Computed values

According to PBE, Al$_{3}$AsS$_{3}$ (R3m) (remark: doubtful: it includes the strain energy of another functional's geometry) has a formation energy of -0.07 eV per atom. According to CHGNet 0.3.0 (machine-learned potential), BaCrSb$_{2}$ (I4/mmm) (at 3 GPa) has an average volume per atom of 28.1 A^3/atom. At the rVV10 level, SnReS$_{4}$ (P$\bar{6}$m2) (at 1 GPa) shows a DOS near E$_{F}$ (about ±0.2 eV) of 0.395 states/eV per atom. At the MACE-MPA-0 (machine-learned potential) level, GeGaSbSe$_{4}$ (I$\bar{4}$m2) shows an average volume per atom of 24.5 A^3/atom.